Calculated properties

Formula  Space group  Theory  DOS at the Fermi level [per eV per atom]
Yb4Ni13C4  No. 65  r²SCAN  1.24
CoRh4Ge2  No. 166  r²SCAN  0.35
Pt2MnAl  I4/mmm  r²SCAN  0.26
Hf2Zn3  No. 63  r²SCAN  0.63